[r²SCAN] ZrPtCu in I4mm, no. 107: EFG tensor eigenvalue V_zz for Zr = -0.26 ×10²¹ V/m², magnitude of C_Q(Zr) = 1.10 MHz, highest pure quadrupole resonance frequency of zirconium = 0.329 MHz, EFG tensor eigenvalue V_zz for Pt = -17.0 ×10²¹ V/m², η of the EFG at Pt = 0.00
[r²SCAN] La5In2Si2 in Cmce, no. 64: EFG tensor eigenvalue V_zz for In = 11.5 ×10²¹ V/m², η of the EFG at In = 0.34, magnitude of C_Q(In) = 214 MHz, highest pure quadrupole resonance frequency of indium = 35.4 MHz, EFG tensor eigenvalue V_zz for Si = 2.37 ×10²¹ V/m², η of the EFG at Si = 0.02
[r²SCAN] Mg3Ni2AuIn3 in P-62m: EFG tensor eigenvalue V_zz for Au = 17.5 ×10²¹ V/m², η of the EFG at Au = 0.00, magnitude of C_Q(Au) = 231 MHz, highest pure quadrupole resonance frequency of gold = 115 MHz
[r²SCAN] YPtGe in Pnma, no. 62: EFG tensor eigenvalue V_zz for Pt = 15.2 ×10²¹ V/m², η of the EFG at Pt = 0.29
[r²SCAN] SrMg2AuSn in I4mm, no. 107: EFG tensor eigenvalue V_zz for Au = -13.6 ×10²¹ V/m², η of the EFG at Au = 0.00, magnitude of C_Q(Au) = 180 MHz, highest pure quadrupole resonance frequency of gold = 90.1 MHz
[r2SCAN+rVV10] AgHg2Br6 in C2/c, no. 15: EFG tensor eigenvalue V_zz for Ag = 2.32 ×10²¹ V/m², η of the EFG at Ag = 0.30, EFG tensor eigenvalue V_zz for Hg = -42.6 ×10²¹ V/m², η of the EFG at Hg = 0.23, magnitude of C_Q(Hg) = 398 MHz, highest pure quadrupole resonance frequency of mercury = 201 MHz
[r²SCAN] InTiIrO6 in P4_2nm, no. 102: EFG tensor eigenvalue V_zz for Ir = 22.4 ×10²¹ V/m², η of the EFG at Ir = 0.05, magnitude of C_Q(Ir) = 442 MHz, highest pure quadrupole resonance frequency of iridium = 221 MHz
[r²SCAN] Ir2CuInB in P4/mmm: EFG tensor eigenvalue V_zz for Ir = -25.6 ×10²¹ V/m², η of the EFG at Ir = 0.55, magnitude of C_Q(Ir) = 505 MHz, highest pure quadrupole resonance frequency of iridium = 265 MHz
[r2SCAN+rVV10] K5AuPoO2 in P4/mmm, no. 123: EFG tensor eigenvalue V_zz for Au = -58.7 ×10²¹ V/m², η of the EFG at Au = 0.00, magnitude of C_Q(Au) = 777 MHz, highest pure quadrupole resonance frequency of gold = 388 MHz
[r²SCAN] YScAu in Pnma, no. 62: EFG tensor eigenvalue V_zz for Au = 26.3 ×10²¹ V/m², η of the EFG at Au = 0.62, magnitude of C_Q(Au) = 348 MHz, highest pure quadrupole resonance frequency of gold = 185 MHz
[r²SCAN] La6AuZn2 in Fmmm, no. 69: EFG tensor eigenvalue V_zz for Au = -6.25 ×10²¹ V/m², η of the EFG at Au = 0.77, magnitude of C_Q(Au) = 82.6 MHz, highest pure quadrupole resonance frequency of gold = 45.2 MHz
[r²SCAN] CaLa2Ni8Pt in R-3m, no. 166: EFG tensor eigenvalue V_zz for Pt = -39.6 ×10²¹ V/m², η of the EFG at Pt = 0.00
[r²SCAN] Ta3V8Au in P3m1, no. 156: EFG tensor eigenvalue V_zz for Au = 2.69 ×10²¹ V/m², η of the EFG at Au = 0.00, magnitude of C_Q(Au) = 35.6 MHz, highest pure quadrupole resonance frequency of gold = 17.8 MHz
[r²SCAN] AuSn3 in I-42m: EFG tensor eigenvalue V_zz for Au = 8.49 ×10²¹ V/m², η of the EFG at Au = 0.35, magnitude of C_Q(Au) = 112 MHz, highest pure quadrupole resonance frequency of gold = 57.3 MHz
[r²SCAN] FePtAu2 in P4mm, no. 99: EFG tensor eigenvalue V_zz for Pt = 10.1 ×10²¹ V/m², η of the EFG at Pt = 0.00
[r²SCAN] Sc3PtAg2 in Cmmm, no. 65: EFG tensor eigenvalue V_zz for Pt = 3.76 ×10²¹ V/m², η of the EFG at Pt = 0.00
[r²SCAN] SrLaIr4Ge4 in P4/mmm, no. 123: EFG tensor eigenvalue V_zz for Ir = -1.87 ×10²¹ V/m², η of the EFG at Ir = 0.54, magnitude of C_Q(Ir) = 36.9 MHz, highest pure quadrupole resonance frequency of iridium = 19.3 MHz
[r²SCAN] Pt2RhIn in I-4m2, no. 119: EFG tensor eigenvalue V_zz for Rh = 0.64 ×10²¹ V/m²
[r2SCAN+rVV10] TlAuBr2 in C2/m, no. 12: EFG tensor eigenvalue V_zz for Au = -34.5 ×10²¹ V/m², η of the EFG at Au = 0.38, magnitude of C_Q(Au) = 457 MHz, highest pure quadrupole resonance frequency of gold = 234 MHz
[r²SCAN] NiPtZn3 in C2/c, no. 15: EFG tensor eigenvalue V_zz for Pt = 11.7 ×10²¹ V/m², η of the EFG at Pt = 0.55
[r²SCAN] La2PdPt4Zn3 in P-4m2, no. 115: EFG tensor eigenvalue V_zz for Pd = -0.45 ×10²¹ V/m²
[r²SCAN] La6Rh2IrN in R3, no. 146: EFG tensor eigenvalue V_zz for Ir = -10.5 ×10²¹ V/m², η of the EFG at Ir = 0.00, magnitude of C_Q(Ir) = 208 MHz, highest pure quadrupole resonance frequency of iridium = 104 MHz
[r²SCAN] Ra2EuBiO6 in C2/m, no. 12: EFG tensor eigenvalue V_zz for Ra = -1.58 ×10²¹ V/m², η of the EFG at Ra = 0.56, EFG tensor eigenvalue V_zz for Bi = -0.48 ×10²¹ V/m², η of the EFG at Bi = 0.27, magnitude of C_Q(Bi) = 4.89 MHz, highest pure quadrupole resonance frequency of bismuth = 0.811 MHz
[r2SCAN+rVV10] CuAu2Br6 in P2_1/c, no. 14: EFG tensor eigenvalue V_zz for Au = 7.30 ×10²¹ V/m², η of the EFG at Au = 0.20